| formula | case | theory | remark | result |
|---|---|---|---|---|
| loss of one H atom from adsorbed CH3CH2C(C)O to the Mo(321) surface, leaving CH3CHC(C)O* and H* | - | harmonic transition-state theory on rev-vdW-DF2 | this method missed its lab check on barriers | log10 of the forward rate constant in s⁻¹ (200 °C) 8.5; log10 of the forward rate constant in s⁻¹ (300 °C) 9.3; log10 of the forward rate constant in s⁻¹ (400 °C) 9.8; log10 of the backward rate constant in s⁻¹ (300 °C, per site at unit coverages) 6.5 |
| the reaction Ru(chd)(CO)3* → Ru(chd)(CO)2* + CO* on Ru(0001) precovered with 1.3 chd per nm² | 1.59 nm² cell, chd: 1,3-cyclohexadiene | harmonic transition-state theory on RPBE//rev-vdW-DF2 | the search may have missed a lower arrangement of the layer; may be too fast, as any rise to the separated fragments isn't counted | log10 of the forward rate constant in s⁻¹ (200 °C) 11.5; log10 of the forward rate constant in s⁻¹ (300 °C) 11.9; log10 of the forward rate constant in s⁻¹ (400 °C) 12.2; log10 of the reaction probability per collision from the gas (300 °C, if the layer doesn't block it) -1.6 |